r2SCAN+D3(BJ) predicts that hexagonal SnTe2 [P6_3mc] (uniaxial [0001] strain of +3%, laterally clamped) has a calculated Eg of 0.00 eV.
evGW0@r2SCAN gives O [Pnnm] a calculated Eg of 8.28 eV.
HSE06 predicts that orthorhombic Al3In2N4Sb [Imm2] has a calculated Eg of 0.00 eV.
HSE06 predicts that tetragonal Al2Ga2NAs3 [P-4m2] (+2.25% biaxial strain parallel to (001)) has a calculated Eg of 1.35 eV.
TPSSh gives trigonal Ga5InP2As4 [P3m1] a calculated Eg of 0.80 eV.
PBEsol predicts that monoclinic Hg3CdZnS2Te3 [Pm] (-0.5% biaxial strain parallel to (001)) has a calculated Eg of 0.00 eV.
r2SCAN-L gives tetragonal CdZnTe2 [P-4m2] (-3% uniaxial strain parallel to [110]) a calculated Eg of 1.16 eV.
HSE06 gives monoclinic Ca3BaGe4O12 [Pm] a calculated Eg of 3.02 eV.
PBEsol predicts that TiPt3Au2 [Cmmm] has a calculated Eg of 0.00 eV.
r2SCAN-L gives B2PSb [P3m1] a calculated Eg of 0.23 eV.
HSE06 predicts that La2Ni2O7 [Fd-3m] has a calculated Eg of 1.40 eV.
LDA gives monoclinic C4H4O2 [P2_1] a calculated Eg of 3.48 eV.